With r2SCAN meta-GGA, we obtain for Sr2SnPbSi [Pm] (-2.4% biaxial strain in the (010) plane) a longest distance from Pb to its first shell of neighbours of 2.659 Å and a strain normal to the (010) plane of 1.047 %.

Calculations on Ba2PbF6 [Immm] (+0.8% biaxial strain in the (010) plane) with HSE06 hybrid DFT yield a longest distance from Pb to its first shell of neighbours of 2.628 Å and a strain normal to the (010) plane of -0.709 %.

With r2SCAN meta-GGA, we obtain for SrPbHf2O6 [Imm2] a longest distance from Pb to its first shell of neighbours of 2.660 Å.

Calculations on HPbSeCl [C2/m] (+1.5% biaxial strain in the (001) plane) with r2SCAN+rVV10 yield a longest distance from Pb to its first shell of neighbours of 2.914 Å and a strain normal to the (001) plane of -2.557 %.